DFT results

orthorhombic In₆P₅As (#25), V(P)⁰ defect (site 1 of 3), 24-atom cell, chemical potentials of the pure elements
functional: r²SCAN
energy of formation: 2.93 eV

tetragonal BaSr₃Zn₂ (#99)
functional: HISS
theoretical energy gap: 0.00 eV

orthorhombic AgMnTiS₄ (#74), In(Ti) defect, substitution level 1/4
functional: GGA-PBEsol
a-axis lattice constant: 7.188 Å
b-axis lattice constant: 7.151 Å
length of lattice vector c: 10.10 Å
mean dopant–neighbour distance over the 6 closest atoms: 2.595 Å
relative change in volume per atom: 1.477 %

monoclinic Rh₆CuAl₅ (#12), Rh(Al)⁰ defect (site 1 of 3), cell size N_atoms = 36
functional: HSE
electronic density of states near the Fermi level (within about 0.4 eV): 0.238 states/eV per atom

tetragonal Zr₂AuAg(110) surface (#99), d_slab = 7.4 Å
functional: GGA-PBEsol
γ_surf: 1.65 J m⁻²

tetragonal Cd₅STe₄ (#119)
functional: r²SCAN
a-axis lattice constant: 4.556 Å
length of lattice vector c: 31.85 Å

monoclinic InGa₆P₂As₅ (#8), V(As)⁰ defect (site 4 of 5), 42-atom cell, chemical potentials of the pure elements
functional: LDA
remark: doubtful: it includes the strain energy of another functional's geometry
energy of formation: 3.49 eV

monoclinic Hf₂Ta₄C₅ (#12), N(C) defect (next to 6 Hf), substitution level 1/15
functional: HSE
electronic density of states near the Fermi level (within about 0.4 eV): 0.217 states/eV per atom